Calculated properties

Task: estimate the r²SCAN result for Sr3YRhO6 in R-3c (at 600 K).
Answer: a-axis phonon thermal conductivity κph 2.5 W/m·K, κ_lat (b axis) 2.5 W/m·K and c-axis lattice thermal conductivity 4.4 W/m·K

Task: estimate the r²SCAN result for Cr5 Rb1 Se8 in C2/m (300 K).
Answer: a-axis phonon thermal conductivity κph 1.9 W/m·K, κ_lat (b axis) 4.0 W/m·K and c-axis lattice thermal conductivity 1.4 W/m·K

Q: What does r2SCAN+rVV10 give for As1 P5 in Cm (600 K)?
A: The lattice heat conductivity is 9.1 W/m·K, the κL (isotopically pure) is 9.1 W/m·K, the κph with boundary scattering for 100 nm grains is 6.4 W/m·K, the phonon thermal diffusivity Dph is 4.7 mm²/s, the volumetric heat capacity at constant volume is 1.92 MJ/(m³ K) and the mode-heat-capacity-weighted average anharmonic linewidth as a percentage of frequency is 1.3.

Task: estimate the r²SCAN result for Ge1 O6 Ta2 in Cc (600 K).
Answer: lattice heat conductivity 3.0 W/m·K, κL (isotopically pure) 3.0 W/m·K, κph with boundary scattering for 100 nm grains 2.4 W/m·K, phonon thermal diffusivity Dph 1.0 mm²/s, volumetric heat capacity at constant volume 3.03 MJ/(m³ K) and mode-heat-capacity-weighted average anharmonic linewidth as a percentage of frequency 5.2

Q: What does r²SCAN give for MnFe4SiB2 in I4/mcm (at 300 K) (remark: metallic, and in good metals electrons carry most of the heat; the lattice part leaves out scattering by electrons, so may be too high)?
A: The lattice heat conductivity is 16 W/m·K, the κL (isotopically pure) is 17 W/m·K, the κph with boundary scattering for 100 nm grains is 10 W/m·K, the phonon thermal diffusivity Dph is 4.8 mm²/s, the volumetric heat capacity at constant volume is 3.39 MJ/(m³ K) and the mode-heat-capacity-weighted average anharmonic linewidth as a percentage of frequency is 0.49.

Task: estimate the r²SCAN result for YAsO3 in R3m (at 600 K).
Answer: a-axis phonon thermal conductivity κph 4.1 W/m·K, κ_lat (b axis) 4.1 W/m·K and c-axis lattice thermal conductivity 2.8 W/m·K

Q: What does r²SCAN give for Gd1 Na1 O2 in I41/amd (300 K)?
A: The lattice heat conductivity is 6.3 W/m·K, the κL (isotopically pure) is 6.3 W/m·K, the κph with boundary scattering for 100 nm grains is 3.6 W/m·K, the phonon thermal diffusivity Dph is 2.5 mm²/s, the volumetric heat capacity at constant volume is 2.51 MJ/(m³ K) and the mode-heat-capacity-weighted average anharmonic linewidth as a percentage of frequency is 2.8.

Q: What does r2SCAN+U give for Mg3 Ni1 O4 in Cmmm (600 K)?
A: The a-axis phonon thermal conductivity κph is 15 W/m·K, the κ_lat (b axis) is 13 W/m·K and the c-axis lattice thermal conductivity is 16 W/m·K.

Task: estimate the r²SCAN result for Cr1 Se3 U1 in Pnma (300 K).
Answer: lattice heat conductivity 1.2 W/m·K, κL (isotopically pure) 1.2 W/m·K, κph with boundary scattering for 100 nm grains 0.95 W/m·K, phonon thermal diffusivity Dph 0.67 mm²/s, volumetric heat capacity at constant volume 1.75 MJ/(m³ K) and mode-heat-capacity-weighted average anharmonic linewidth as a percentage of frequency 2.5

Task: estimate the r2SCAN+U result for o-TbMnO3 (600 K).
Answer: lattice heat conductivity 3.1 W/m·K, κL (isotopically pure) 3.2 W/m·K, κph with boundary scattering for 100 nm grains 2.6 W/m·K, phonon thermal diffusivity Dph 0.93 mm²/s, volumetric heat capacity at constant volume 3.40 MJ/(m³ K) and mode-heat-capacity-weighted average anharmonic linewidth as a percentage of frequency 4.1

Task: estimate the r2SCAN+rVV10 result for ordered MoTe1.5Se0.5 in P-6m2 (600 K).
Answer: lattice heat conductivity 9.9 W/m·K, κL (isotopically pure) 10 W/m·K, κph with boundary scattering for 100 nm grains 6.1 W/m·K, phonon thermal diffusivity Dph 5.9 mm²/s, volumetric heat capacity at constant volume 1.68 MJ/(m³ K) and mode-heat-capacity-weighted average anharmonic linewidth as a percentage of frequency 0.86

Q: What does r2SCAN+U give for Ba1 Ca1 O9 P2 V1 in P21/c (300 K)?
A: The a-axis phonon thermal conductivity κph is 1.3 W/m·K, the κ_lat (b axis) is 1.3 W/m·K and the c-axis lattice thermal conductivity is 1.3 W/m·K.

Task: estimate the r²SCAN result for MgZrTeO6 in P-31c (at 600 K).
Answer: a-axis phonon thermal conductivity κph 2.6 W/m·K, κ_lat (b axis) 2.6 W/m·K and c-axis lattice thermal conductivity 1.7 W/m·K

Q: What does r2SCAN+rVV10 give for Al1 Cd1 Sb1 Se1 in R3m (600 K)?
A: The lattice heat conductivity is 3.7 W/m·K, the κL (isotopically pure) is 3.7 W/m·K, the κph with boundary scattering for 100 nm grains is 2.4 W/m·K, the phonon thermal diffusivity Dph is 2.6 mm²/s, the volumetric heat capacity at constant volume is 1.42 MJ/(m³ K) and the mode-heat-capacity-weighted average anharmonic linewidth as a percentage of frequency is 2.7.

Task: estimate the r²SCAN result for Ge1 N2 Zn1 in I-42d (600 K).
Answer: lattice heat conductivity 28 W/m·K, κL (isotopically pure) 29 W/m·K, κph with boundary scattering for 100 nm grains 13 W/m·K, phonon thermal diffusivity Dph 8.4 mm²/s, volumetric heat capacity at constant volume 3.30 MJ/(m³ K) and mode-heat-capacity-weighted average anharmonic linewidth as a percentage of frequency 1.5

Q: What does r2SCAN+rVV10 give for K4HgAs2 in R-3m (at 300 K)?
A: The a-axis phonon thermal conductivity κph is 1.1 W/m·K, the κ_lat (b axis) is 1.1 W/m·K and the c-axis lattice thermal conductivity is 1.2 W/m·K.

Task: estimate the r²SCAN result for Ga1 Mg2 N4 P1 in Pmn21 (300 K).
Answer: lattice heat conductivity 43 W/m·K, κL (isotopically pure) 45 W/m·K, κph with boundary scattering for 100 nm grains 16 W/m·K, phonon thermal diffusivity Dph 18 mm²/s, volumetric heat capacity at constant volume 2.43 MJ/(m³ K) and mode-heat-capacity-weighted average anharmonic linewidth as a percentage of frequency 0.56

Q: What does r²SCAN give for kesterite-type Cu2ZnGeS4 (600 K)?
A: The a-axis phonon thermal conductivity κph is 3.7 W/m·K, the κ_lat (b axis) is 3.7 W/m·K and the c-axis lattice thermal conductivity is 3.6 W/m·K.

Task: estimate the r2SCAN+U result for ZnNiO2 in R-3m (at 300 K).
Answer: a-axis phonon thermal conductivity κph 12 W/m·K, κ_lat (b axis) 12 W/m·K and c-axis lattice thermal conductivity 12 W/m·K

Task: estimate the r²SCAN result for Li4Al3Ge3O12I in P-43n (at 300 K).
Answer: lattice heat conductivity 6.4 W/m·K, κL (isotopically pure) 6.5 W/m·K, κph with boundary scattering for 100 nm grains 3.4 W/m·K, phonon thermal diffusivity Dph 3.2 mm²/s, volumetric heat capacity at constant volume 2.02 MJ/(m³ K) and mode-heat-capacity-weighted average anharmonic linewidth as a percentage of frequency 1.4

Q: What does r²SCAN give for PbFCl-type CaHCl in P4/nmm (600 K)?
A: The lattice heat conductivity is 2.4 W/m·K, the κL (isotopically pure) is 2.5 W/m·K, the κph with boundary scattering for 100 nm grains is 2.3 W/m·K, the phonon thermal diffusivity Dph is 1.1 mm²/s, the volumetric heat capacity at constant volume is 2.18 MJ/(m³ K) and the mode-heat-capacity-weighted average anharmonic linewidth as a percentage of frequency is 6.3.

Task: estimate the r²SCAN result for RbNdW2O8 in C2/c (at 600 K).
Answer: lattice heat conductivity 1.7 W/m·K, κL (isotopically pure) 1.7 W/m·K, κph with boundary scattering for 100 nm grains 1.5 W/m·K, phonon thermal diffusivity Dph 0.62 mm²/s, volumetric heat capacity at constant volume 2.71 MJ/(m³ K) and mode-heat-capacity-weighted average anharmonic linewidth as a percentage of frequency 3.8

Task: estimate the r2SCAN+rVV10 result for As2 Br12 Cs5 in R-3m (300 K) (remark: metallic, and in good metals electrons carry most of the heat; the lattice part leaves out scattering by electrons, so may be too high).
Answer: a-axis phonon thermal conductivity κph 0.33 W/m·K, κ_lat (b axis) 0.33 W/m·K and c-axis lattice thermal conductivity 0.28 W/m·K

Q: What does r²SCAN give for calcite-type MgCO3 (300 K)?
A: The a-axis phonon thermal conductivity κph is 18 W/m·K, the κ_lat (b axis) is 18 W/m·K and the c-axis lattice thermal conductivity is 18 W/m·K.
When MgCO3 (R-3c) is measured, the thermal conductivity is 5.83 W/(m K) (magnesite, polycrystal, 298 K, average over crystal orientations) and the thermal conductivity is 5.83 W/(m K) (magnesite, polycrystal, 298 K).

Task: estimate the r²SCAN result for Ag1 Ga1 Ge1 S4 in I-4 (300 K).
Answer: a-axis phonon thermal conductivity κph 2.6 W/m·K, κ_lat (b axis) 2.6 W/m·K and c-axis lattice thermal conductivity 2.9 W/m·K
In the lab, Ag1 Ga1 Ge1 S4 (Fdd2) shows a thermal conductivity of 0.399 W/(m K) (single crystal, 298 K).

Task: estimate the r2SCAN+rVV10 result for Cs3Ac3ThSe8 in R-3m (at 300 K).
Answer: lattice heat conductivity 1.2 W/m·K, κL (isotopically pure) 1.2 W/m·K, κph with boundary scattering for 100 nm grains 0.91 W/m·K, phonon thermal diffusivity Dph 1.2 mm²/s, volumetric heat capacity at constant volume 1.02 MJ/(m³ K) and mode-heat-capacity-weighted average anharmonic linewidth as a percentage of frequency 1.8

Q: What does r²SCAN give for Er2 O5 Si1 in P21/c (600 K)?
A: The a-axis phonon thermal conductivity κph is 1.4 W/m·K, the κ_lat (b axis) is 1.9 W/m·K and the c-axis lattice thermal conductivity is 1.9 W/m·K.

Task: estimate the r²SCAN result for Mg1 P1 in P42/mnm (300 K).
Answer: lattice heat conductivity 13 W/m·K, κL (isotopically pure) 13 W/m·K, κph with boundary scattering for 100 nm grains 7.2 W/m·K, phonon thermal diffusivity Dph 8.2 mm²/s, volumetric heat capacity at constant volume 1.60 MJ/(m³ K) and mode-heat-capacity-weighted average anharmonic linewidth as a percentage of frequency 0.88

Q: What does r²SCAN give for Ga1 Nb1 O4 in C2/m (600 K)?
A: The lattice heat conductivity is 4.7 W/m·K, the κL (isotopically pure) is 4.7 W/m·K, the κph with boundary scattering for 100 nm grains is 3.5 W/m·K, the phonon thermal diffusivity Dph is 1.6 mm²/s, the volumetric heat capacity at constant volume is 3.04 MJ/(m³ K) and the mode-heat-capacity-weighted average anharmonic linewidth as a percentage of frequency is 5.2.

Q: What does r2SCAN+rVV10 give for Al1 Ge1 Te1 in R-3m (300 K)?
A: The a-axis phonon thermal conductivity κph is 28 W/m·K, the κ_lat (b axis) is 28 W/m·K and the c-axis lattice thermal conductivity is 2.0 W/m·K.

Q: What does r2SCAN+rVV10 give for As1 B1 Ba3 S7 in Pnma (300 K)?
A: The a-axis phonon thermal conductivity κph is 0.48 W/m·K, the κ_lat (b axis) is 0.64 W/m·K and the c-axis lattice thermal conductivity is 0.49 W/m·K.

Task: estimate the r²SCAN result for Ca2 Mn1 N4 W1 in Pmn21 (300 K).
Answer: lattice heat conductivity 9.0 W/m·K, κL (isotopically pure) 9.0 W/m·K, κph with boundary scattering for 100 nm grains 5.4 W/m·K, phonon thermal diffusivity Dph 4.3 mm²/s, volumetric heat capacity at constant volume 2.09 MJ/(m³ K) and mode-heat-capacity-weighted average anharmonic linewidth as a percentage of frequency 1.8